First-principles data

compound	space group	system	functional	remark	result
amorphous InGaZnO_x (In/Ga/Zn molar ratio 2/3/1)	-	O atom (neighbours Ga at 1.79 Å (which has 4 O), In at 2.06 Å (6 O)), defect-free, quenched sample 2, 1 eV broadening, energy scale calibrated to ZnO's measured peak	r²SCAN with half a core hole	such values missed their lab check; a learned potential made the glass	O K-edge XANES onset energy at σ = 0.25 Mb 531.17 eV; O K-edge XAS centroid (528–548 eV) 538.36 eV; O K-edge XAS peak position (1st of 2 peaks) 534.1 eV; E_peak (O K-edge XAS, 2nd of 2 peaks) 539.4 eV
interstitial H near the Ge(001)/GeO2 interface	-	0.3 Å into the amorphous GeO2 from interface 2, bonded to 1 O at charge +1, bonded to 1 O at charge -1	HISS	one site in one model; shallow levels aren't counted	most stable charge state over the full Ge bandgap 1 e
alpha-Al2O3	R-3c	pair made of substitutional F on the O site and substitutional Zr on the Al site, charge -1, spin 1/2, about C1 symmetry, nucleus: Al with 1 F at 1.73 Å and 5 O at 1.88 to 1.98 Å, 3.1 Å from the atom with the most spin	PBEsol on HSE06 geometries	-	e²qQ/h of ²⁷Al -7.10 MHz; spin density integrated over the atom's Voronoi cell 0.040 electrons
reaction intermediate of aqueous Hf–N bond cleavage by H3PO4 in HfF3-NH2, a molecular cluster representing the oxidized surface of Hf nitride	-	3 further explicit waters, etchant at 1 mol/L, a path on which the metal first binds the new group; at this point: with the bond whole and a new group other than water on the metal	B3LYP-D4/C-PCM	-	Hf–N_LG distance (LG: leaving group) 2.357 angstrom